First-principles data

Formula  Symmetry  Case  Theory  Remark  Result
Hf2S3  R-3, No. 148  neutral hafnium-site vacancy (V_Hf) (site 1 of 3), 30-atom cell  HSE06  -  DOS within ~0.4 eV of E_F 0.267 states/eV per atom
Ge3Si10Sn  R3m, No. 160  neutral tin-on-silicon antisite defect (Sn_Si) (site 9 of 10), 42-atom cell  HSEsol  -  DOS within ~0.4 eV of E_F 0.051 states/eV per atom
C15 Co2Ti  -  -  GAM  -  DOS within ~0.4 eV of E_F 1.547 states/eV per atom
Ca2Pt3PdAl4  P-4m2  -  HSE06  -  DOS within ~0.4 eV of E_F 0.381 states/eV per atom
Fe2Pt5Ge  Pbam  -  BEEF-vdW  -  DOS within ~0.4 eV of E_F 0.947 states/eV per atom; largest atomic spin magnetic moment 3.050 μ_B
Ir3InAl2  P4/mmm  -  r²SCAN+SOC  doubtful  DOS within ~0.4 eV of E_F 0.240 states/eV per atom
SrCa2Mg9  R-3m  Y substituting for Ca, 1 in 8  TASK  -  DOS within ~0.4 eV of E_F 0.484 states/eV per atom
Ni4PdSc5  P4/mmm, No. 123  neutral nickel-site vacancy (V_Ni) (site 1 of 2), 40-atom cell  r²SCAN+rVV10  -  DOS within ~0.4 eV of E_F 0.666 states/eV per atom